Simulation summary

Crystal, Space group, Functional, Screening parameter [Å⁻¹]
Zn2P2Se6, P-31m, a fit to the RPA's screening (on r2SCAN's bands), 1.24
LiAgBr2, R-3m, a fit to the RPA's screening (on r2SCAN's bands), 1.26
ZnIBr, P2221, a fit to the RPA's screening (on r2SCAN's bands), 1.18
PbLaO2Cl, Cmcm, a fit to the RPA's screening (on r2SCAN's bands), 1.31
Mg9Se8I2, R-3m, a fit to the RPA's screening (on r2SCAN's bands), 1.22
rhombohedral Ba2BiTaO6, -, a fit to the RPA's screening (on r2SCAN's bands), 1.35
Zn2SeIBr, Imm2, a fit to the RPA's screening (on r2SCAN's bands), 1.21
Ga4P4Se3S13, P1, a fit to the RPA's screening (on r2SCAN's bands), 1.24
Ba3Ti2GeO9, Cm, a fit to the RPA's screening (on r2SCAN's bands), 1.44
Cs2Te2S, Cc, a fit to the RPA's screening (on r2SCAN's bands), 1.10
Ba2LuSbO6, Fm-3m, a fit to the RPA's screening (on r2SCAN's bands), 1.45
AgGaSiTe4, I-4, a fit to the RPA's screening (on r2SCAN's bands), 1.16
NaMgAs, P4/nmm, a fit to the RPA's screening (on r2SCAN's bands), 1.08
Rb2TlIBr2, P-3m1, a fit to the RPA's screening (on r2SCAN's bands), 1.16
In2GaAlP4, I-42m, a fit to the RPA's screening (on r2SCAN's bands), 1.21
Mg2TaN3, C2/m, a fit to the RPA's screening (on r2SCAN's bands), 1.42
Cd3AsBr3, Pm, a fit to the RPA's screening (on r2SCAN's bands), 1.14
Na3BP2, C2/m, a fit to the RPA's screening (on r2SCAN's bands), 1.09
TlBiSCl2, Pnma, a fit to the RPA's screening (on r2SCAN's bands), 1.19
wurtzite GaSb, P63mc, a fit to the RPA's screening (on r2SCAN's bands), 1.17
In3ICl2, C2/m, a fit to the RPA's screening (on r2SCAN's bands), 1.15
CsF3, R-3m, a fit to the RPA's screening (on r2SCAN's bands), 1.29